amorphous HfO$_2$ with an unpassivated surface, reaction Hf* + CF3COOH(g) → Hf(CF3COO)* + H* (on O) at a top Hf atom (originally bonded to 5 O), cell area 1.19 nm²; r2SCAN+rVV10 (remark: not checked against measurements; one patch of a glass that a learned potential made); reaction energy for uptake of the ligand: -3.01 eV
fluorinated alpha-Al$_2$O$_3$(0001), 10.2 F/nm², reaction Al(CH3)* + F* + Al(CH3)3(g) → Al(CH3)2* + AlF(CH3)2(g) at a top Al atom (originally bonded to 3 F and 3 O), rebuilt surface, 1.37 nm² simulation cell; HSE06-D3(BJ)//r2SCAN+rVV10 (remark: not checked against measurements; a state may be metastable; the starting site has a lower form; the surface has many rebuilt forms, and lower ones may exist); reaction energy for uptake of the ligand: 1.02 eV
α-AlF$_3$(01$\bar{1}$2) carrying one AlF$_3$ adspecies, reaction Al* + F* + Hacac(g) → Al(acac)* + HF(g) at the added Al atom (originally bonded to 5 F), cell area 1.92 nm²; ωB97M-V//r2SCAN+rVV10 (remark: not checked against measurements; a state may be metastable); reaction energy for uptake of the ligand: -0.93 eV
fluorinated hexagonal wurtzite (P6_3mc) ZnO(10$\bar{1}$0) with 11.9 F/nm², reaction Zn* + CO(g) → Zn(CO)* at a top Zn atom (originally bonded to 4 F and 1 O), cell area 1.34 nm²; r2SCAN+rVV10 (remark: not checked against measurements; the surface is metastable, as it has a lower form); reaction energy for uptake of the ligand: -0.35 eV
HfF4(100), reaction Hf(SCH3)* + F* + CH3SH(g) → Hf(SCH3)2* + HF(g) at a top Hf atom (originally bonded to 6 F), 1.52 nm² cell; ωB97M-V//r2SCAN+rVV10 (remark: not checked against measurements; a state may be metastable); reaction energy for uptake of the ligand: 0.81 eV
NiCl2(10-14), reaction Ni* + Cl* + Hacac(g) → Ni(acac)* + HCl(g) at a top Ni atom (originally bonded to 5 Cl), 1.44 nm² cell; RPBE//r2SCAN+rVV10 (remark: not checked against measurements); reaction energy for uptake of the ligand: 0.84 eV
GaF$_3$(01$\bar{1}$2) at its fivefold site, reaction Ga(OCH3)* + F* + CH3OH(g) → Ga(OCH3)2* + HF(g) at a top Ga atom (originally bonded to 5 F), cell area 2.01 nm²; HSE06-D3(BJ)//r2SCAN+rVV10 (remark: not checked against measurements; a state may be metastable); reaction energy for uptake of the ligand: 0.26 eV
ZrF$_4$ in the amorphous phase, reaction Zr(acac)* + F* + Sn(acac)2(g) → Zr(acac)2* + SnF(acac)(g) at a top Zr atom (originally bonded to 6 F), cell area 1.39 nm²; r2SCAN+rVV10 (remark: not checked against measurements; a state may be metastable; crowded by its periodic images; one site of one small amorphous model); reaction energy for uptake of the ligand: -0.76 eV
(100) HfF$_4$, reaction Hf(NH3)* + NH3(g) → Hf(NH3)2* at a top Hf atom (originally bonded to 6 F), cell area 1.52 nm²; r2SCAN+rVV10 (remark: not checked against measurements); reaction energy for uptake of the ligand: -1.21 eV
fluorine-passivated β-Ga$_2$O$_3$(010) with 11.6 fluorine atoms per nm², reaction Ga* + pyridine(g) → Ga(py)* (py = pyridine) at a top Ga atom (originally bonded to 3 F and 2 O), cell area 1.37 nm²; HSE06-D3(BJ)//r2SCAN+rVV10 (remark: not checked against measurements; the surface is metastable, as it has a lower form); reaction energy for uptake of the ligand: -2.08 eV
bare bixbyite-type In$_2$O$_3$(111), reaction In(OiPr)* + iPrOH(g) → In(OiPr)2* + H* (on O) at a top In atom (originally bonded to 5 O), cell area 1.78 nm²; RPBE//r2SCAN+rVV10 (remark: not checked against measurements; a state may be metastable); reaction energy for uptake of the ligand: -0.41 eV
(0001) LaF$_3$, reaction LaCl* + F* + SiCl4(g) → LaCl2* + SiFCl3(g) at a top La atom (originally bonded to 9 F), cell area 1.33 nm²; rev-vdW-DF2//r2SCAN+rVV10 (remark: not checked against measurements); reaction energy for uptake of the ligand: -0.56 eV
(001) CuCl$_2$, reaction Cu(dmae)* + Cl* + Hdmae(g) → Cu(dmae)2* + HCl(g) (dmae = 2-dimethylaminoethoxide) at a top Cu atom (originally bonded to 4 Cl), cell area 1.67 nm²; RPBE//r2SCAN+rVV10 (remark: not checked against measurements; a ligand is more a radical than an anion; a lower magnetic state may exist; a state may be metastable; its electronic state is in doubt); reaction energy for uptake of the ligand: 0.97 eV
LiF(100), reaction Li* + F* + HCl(g) → LiCl* + HF(g) at a top Li atom (originally bonded to 5 F), 1.18 nm² cell; r2SCAN+rVV10 (remark: not checked against measurements); reaction energy for uptake of the ligand: 0.29 eV
(01$\bar{1}$2) InF$_3$, reaction In(hfac)* + F* + Hhfac(g) → In(hfac)2* + HF(g) at a top In atom (originally bonded to 6 F), cell area 1.17 nm²; r2SCAN+rVV10 (remark: not checked against measurements; a state may be metastable; crowded by its periodic images); reaction energy for uptake of the ligand: 0.37 eV
uncovered monoclinic ZrO$_2$ ($\bar{1}$11), reaction Zr(Me2amd)* + H(Me2amd)(g) → Zr(Me2amd)2* + H* (on O) (Me2amd = N,N'-dimethylacetamidinate) at a top Zr atom (originally bonded to 6 O), cell area 1.33 nm²; rev-vdW-DF2//r2SCAN+rVV10 (remark: not checked against measurements; a state may be metastable); reaction energy for uptake of the ligand: -0.69 eV
ScF3(100) at its fivefold site, reaction Sc* + F* + HBr(g) → ScBr* + HF(g) at a top Sc atom (originally bonded to 5 F), 1.62 nm² cell; r2SCAN+rVV10 (remark: not checked against measurements); reaction energy for uptake of the ligand: -0.04 eV